First-principles data

According to MACE-MPA-0 (machine-learned potential), Ta2Si [I4/mcm] (+2% biaxial strain in the (100) plane, other dimensions held) has a lowest zone-center optical phonon frequency (negative if imaginary) of 77.94 1/cm.